Task: estimate the PET-OMAD-S+D3(BJ) (machine-learned potential) result for Ag₂In₂TeSe₃ (C2).
Answer: shear modulus (Hill average) 12.49 GPa, Young's modulus (Hill average) 34.74 GPa, Poisson's ratio (Hill average) 0.391, longitudinal speed of sound in a polycrystal 3.381 km/s, transverse speed of sound in a polycrystal 1.433 km/s and elastic Debye temperature 159.6 K

Task: estimate the PET-MAD-S 1.6 (machine-learned potential) result for Ti₂MoPd (P4/mmm).
Answer: shear modulus (Hill average) 54.58 GPa, Young's modulus (Hill average) 146.8 GPa, elastic constant C11 227.9 GPa, elastic constant C12 134.2 GPa, elastic constant C13 108.0 GPa and elastic constant C33 258.8 GPa

Q: What does PET-OMAD-S (machine-learned potential) give for Mg2Sc6C (Fm-3m)?
A: The shear modulus (Hill average) is 30.91 GPa, the Young's modulus (Hill average) is 78.25 GPa, the elastic constant C11 is 79.63 GPa, the elastic constant C12 is 43.75 GPa, the elastic constant C44 is 44.49 GPa and the Poisson's ratio (Hill average) is 0.266.

Q: What does GGA-PBEsol give for CuIn₃P₂Se₂ (P4̄m2)?
A: The shear modulus (Hill average) is 26.67 GPa, the Young's modulus (Hill average) is 70.34 GPa, the elastic constant C11 is 108.4 GPa, the elastic constant C12 is 33.48 GPa, the elastic constant C13 is 53.20 GPa and the elastic constant C33 is 85.68 GPa.

Task: estimate the PET-MAD-S 1.6 (machine-learned potential) result for La₂AgAl₇ (P4̄m2).
Answer: shear modulus (Hill average) 41.35 GPa, Young's modulus (Hill average) 105.7 GPa, elastic constant C11 134.4 GPa, elastic constant C12 39.54 GPa, elastic constant C13 60.79 GPa and elastic constant C33 125.3 GPa

Q: What does GGA-PBEsol give for HgZn4SeTe4 (R3m)?
A: The shear modulus (Hill average) is 21.14 GPa, the Young's modulus (Hill average) is 55.54 GPa, the elastic constant C11 is 80.46 GPa, the elastic constant C12 is 34.35 GPa, the elastic constant C13 is 31.30 GPa and the elastic constant C33 is 92.76 GPa.

Task: estimate the GGA-PBEsol result for In₄AsPBi₂ (I4̄).
Answer: shear modulus (Hill average) 20.84 GPa, Young's modulus (Hill average) 54.37 GPa, highest zone-centre vibration of the computed cell 293.1 cm⁻¹, energy of mixing from In2AsBi and In2PBi in the I-42d structure 0.460 meV/atom, Poisson's ratio (Hill average) 0.304 and longitudinal speed of sound in a polycrystal 3.398 km/s

Task: estimate the PET-OMat-S (machine-learned potential) result for YPd₂CuGa₂ (P3̄m1).
Answer: shear modulus (Hill average) 13.93 GPa, Young's modulus (Hill average) 39.92 GPa, elastic constant C11 170.0 GPa, elastic constant C12 100.2 GPa, elastic constant C13 75.69 GPa and elastic constant C33 100.9 GPa

Task: estimate the PET-MAD-S 1.6 (machine-learned potential) result for VNbCSn (P3̄m1).
Answer: shear modulus (Hill average) 73.93 GPa, Young's modulus (Hill average) 190.3 GPa, elastic constant C11 230.6 GPa, elastic constant C12 95.97 GPa, elastic constant C13 106.9 GPa and elastic constant C33 267.4 GPa

Task: estimate the PET-OMat-S+D3(BJ) (machine-learned potential) result for InGaSe₂Te (Cm).
Answer: shear modulus (Hill average) 12.63 GPa, Young's modulus (Hill average) 32.82 GPa and Poisson's ratio (Hill average) 0.299

Task: estimate the Stillinger-Weber (force field) result for Hg₂Cd₄S₃Se₃ (P3m1).
Answer: shear modulus (Hill average) 30.29 GPa, Young's modulus (Hill average) 77.52 GPa, elastic constant C11 102.0 GPa, elastic constant C12 39.89 GPa, elastic constant C13 34.87 GPa and elastic constant C33 104.4 GPa

Q: What does PET-OMAD-S (machine-learned potential) give for Sr₃S₂Te (P3̄m1)?
A: The shear modulus (Hill average) is 28.46 GPa, the Young's modulus (Hill average) is 70.49 GPa, the elastic constant C11 is 79.39 GPa, the elastic constant C12 is 23.03 GPa, the elastic constant C13 is 31.39 GPa and the elastic constant C33 is 73.92 GPa.